AgSn (Pmma) by HSE06 hybrid DFT -> D(E) averaged from about 0.2 eV below to about 0.2 eV above E_F 0.281 states/eV per atom, Fermi velocity averaged over the Fermi surface 11.49 10⁵ m/s
Al5 N2 Sb3 (Imm2, orthorhombic) by r2SCAN meta-GGA -> density 4.463 g/cm³
Cd1 Mg5 O8 Zn2 (P4/mmm, tetragonal), at a pressure of 2.5 GPa by r2SCAN meta-GGA -> volume 9.9 Å³/atom
Ni1 Pt2 W1 (P4/mmm, tetragonal) by r2SCAN meta-GGA -> lattice constant a 3.837 angstrom, lattice constant c 3.878 angstrom, density 18.40 g/cm³, mean nearest-neighbour (NN) spacing 2.714 angstrom, average distance d_avg from Pt to the 12 nearest atoms 2.723 angstrom